Computed values

## CaSO4 [P6422], neutral sulfur self-interstitial, 54 atoms per supercell
hybrid DFT (HSE06) results
theoretical widest gap near the Fermi level: 4.581 eV
theoretical gap between filled and empty levels: 4.581 eV